formula  symmetry  system  lab value  functional  result
hexagonal CdPbTe$_2$  P-6m2  pressure: 1.5 GPa  -  rev-vdW-DF2  unit cell dimension a 4.500 Å; c 17.76 Å; ρ$_{calc}$ 6.128 g/cm^3; mean nearest-neighbour (NN) spacing 2.863 Å; smallest first-neighbour distance of tellurium 2.745 Å; distance from tellurium to the furthest atom in its first coordination sphere 3.030 Å
trigonal palladium ditelluride  P-3m1  biaxially strained by +0.8% in the (0001) plane  unstrained PdTe2 (Cd(OH)2 (C6) type, P-3m1): density 8.3 g/cm³ (single crystal, X-ray density); unstrained PdTe2 (CdI2 type, P-3m1): a = 4.04 Å  GGA-PBEsol  unit cell dimension a 4.072 Å; c 5.018 Å; ρ$_{calc}$ 8.332 g/cm^3; mean nearest-neighbour (NN) spacing 2.704 Å; smallest first-neighbour distance of tellurium 2.704 Å; distance from tellurium to the furthest atom in its first coordination sphere 2.704 Å
TaNb2VO10  Pm  -1% uniaxial strain along [010]  -  r²SCAN  unit cell dimension a 3.954 Å; length of lattice vector b 3.733 Å; c 12.74 Å; ρ$_{calc}$ 5.103 g/cm^3; mean nearest-neighbour (NN) spacing 1.820 Å; smallest first-neighbour distance of vanadium 1.601 Å
monoclinic Cd$_6$Se$_5$Te  Cm  biaxially strained by +0.75% in the (010) plane  -  r²SCAN  unit cell dimension a 22.96 Å; length of lattice vector b 4.359 Å; c 7.225 Å; ρ$_{calc}$ 5.497 g/cm^3; mean nearest-neighbour (NN) spacing 2.677 Å; smallest first-neighbour distance of cadmium 2.650 Å